Simulation summary

CCSD(T) at the basis limit gives H2FSi-OSiH3 (g) a silicon–oxygen bond dissociation energy (BDE) of 6.070 eV, an energy of reaction with atomic F of -0.880 eV and a reaction energy with a CF radical of -1.756 eV.